{"compound": "SnGeBi4Se8", "system": "sheet, +2% biaxial strain in its plane", "method": "rev-vdW-DF2", "remark": "doubtful", "work function [eV]": 5.90}